Simulation summary

## orthorhombic NbIrSi [Pnma, #62]
r2SCAN results
abs. cross section per particle volume (small sphere in water, 400–700 nm): 10 μm²/μm³
abs. cross section per particle volume (small sphere in water, 700–1350 nm): 3.0 μm²/μm³

## monoclinic Zn(HSO$_4$)$_2$ [P2$_1$/c, #14]
r2SCAN results
H NQCC (absolute value): 0.208 MHz
max. NQR freq. (H): 0.164 MHz
principal component of the electric field gradient at the sulfur site: 3.77 ×10²¹ V/m²
asymmetry parameter η of the S EFG tensor: 0.22
S NQCC (absolute value): 6.32 MHz
max. NQR freq. (S): 3.19 MHz

## rhombohedral Zr$_4$InC$_2$ [R$\bar{3}$m, #166]
r2SCAN results
n(C 2p) per atom summed over filled states: 3.3
centroid of the occupied C 2p PDOS (E$_F$ = 0): -3.24 eV

## tetragonal LaPtAlSi$_2$ [I4mm, #107]
r2SCAN results
average net Bader charge per La atom: 1.55 e
average net Bader charge per Pt atom: -2.25 e
average net Bader charge per Al atom: 1.47 e
average net Bader charge per Si atom: -0.39 e